Computed values

rhombohedral Hg₂MgO₇Zn₄ in R3m | MACE-MPA-0 (machine-learned potential) | B0 104 GPa
GeSi3 in C2/m | DFT (LDA) | volume 20.3 Å3/atom
Heusler Ru₂SnZr | PBEsol+DMFT | max. long-lived d moment (PM state) 0.065 μB | maximum equal-time d-shell moment 1.439 μB
chalcopyrite ZnGeP2 in I-42d, -1% biaxial strain in the (110) plane | DFT-r2SCAN | calculated energy band gap 1.40 eV [experiment: unstrained ZnGeP2 (chalcopyrite, I-42d): band gap = 2.2 eV (298 K)]